{"formula": "N diffusion in bulk hcp Ru", "xc": "RPBE", "remark": "the same calculation in r2SCAN missed its lab check", "migration barrier of the interstitial N [eV]": 0.88}